Simulation summary

Within r2SCAN meta-GGA, orthorhombic Hf2Pt3 [#63] is found to have a permittivity at 633 nm (ε1) of 5.6 and a permittivity at 633 nm (ε2) of 8.3.

cubic V6FeGa [#200] was studied in r2SCAN meta-GGA, where its permittivity at 633 nm (ε1) equals -9.5 and its permittivity at 633 nm (ε2) equals 30.

Within r2SCAN meta-GGA, orthorhombic Y2Zn2Al [#71] is found to have a permittivity at 633 nm (ε1) of -7.9 and a permittivity at 633 nm (ε2) of 15.

orthorhombic La8PdIn2 [#71] was studied in r2SCAN meta-GGA, where its permittivity at 633 nm (ε1) equals -7.7 and its permittivity at 633 nm (ε2) equals 21.

Within r2SCAN meta-GGA, tetragonal La2Ni4CuP3 [#115] is found to have a permittivity at 633 nm (ε1) of 2.7 and a permittivity at 633 nm (ε2) of 15.

orthorhombic Ti3GaC [#63] was studied in r2SCAN meta-GGA, where its permittivity at 633 nm (ε1) equals 5.0 and its permittivity at 633 nm (ε2) equals 19.

tetragonal TaPd2Ag [#123] was studied in r2SCAN meta-GGA, where its permittivity at 633 nm (ε1) equals -6.7 and its permittivity at 633 nm (ε2) equals 15.

Within r2SCAN meta-GGA, orthorhombic CoAl3 [#62] is found to have a permittivity at 633 nm (ε1) of 8.7 and a permittivity at 633 nm (ε2) of 18.